First-principles data

Q: What does DFT-PBEsol give for the band of the C-C stretch of CH bonded to two C and Hf (mixed with the bend of CH bonded to two C and Hf; the higher in wavenumber of 2 such; 4 modes per cell) at the reacting site after the step O-Hf(C5H5)2Cl* + H2O → O-Hf(C5H5)2(OH)* + HCl (earlier: HfCp2Cl2 binds at O-H and loses Cl as HCl) on α-cristobalite SiO2(101) surface with 4.9 single silanol groups per nm² (supercell cross-section 1.6 nm²) (remark: such values missed their lab check in r2SCAN+rVV10; another conformer than in r2SCAN+rVV10; the product may have lower forms)?
A: The intensity-weighted band center in the harmonic approximation is 1378 cm⁻¹.

Task: estimate the DFT-PBEsol result for the band of the bend of OH bonded to Hf and Si (2 modes per cell) at the reacting site after the step O-H* + HfCl4 → O-HfCl3* + HCl on OH–Si(111) with one OH on every atop site (supercell cross-section 1.2 nm²) (remark: an idealized termination; the product may have lower forms).
Answer: intensity-weighted band center in the harmonic approximation 988 cm⁻¹

Q: What does DFT-PBEsol give for the band of the umbrella of CH3 bonded to C (one mode per cell) at the reacting site after the step N-H* + Si(nPr)(OMe)3 → N-Si(nPr)(OMe)2* + MeOH on β-Si3N4(0001) with 6.0 NH2/nm² and 6.0 NH/nm² (supercell cross-section 1.5 nm²) (remark: such values missed their lab check in r2SCAN+rVV10; the product may have lower forms)?
A: The harmonic frequency is 1331 cm⁻¹.